First-principles data

formula	system	method	remark	spin-up minus spin-down s-electron count in the atomic PAW sphere [electrons]	p component of the local spin magnetization in the PAW sphere [electrons]	d component of the site-projected spin magnetisation (PAW sphere) [electrons]
InGaZnO₄ (amorphous, quench rate = 3 K/ps)	In atom (neighbours O at 2.06, 2.15, 2.17, 2.18, 2.42 and 2.50 Å; nearest metal In at 3.11 Å; 3.95 Å from the defect) at an O vacancy (charge +1; the missing O was bonded to 2 In, 1 Ga and 1 Zn; nearest metals Ga at 1.5 Å, Zn at 2.0 Å, In at 2.1 Å, In at 2.6 Å and Zn at 3.3 Å)	r²SCAN	a learned potential made the glass; this form is never the stable one in HSE06	0.003	0.002	0.002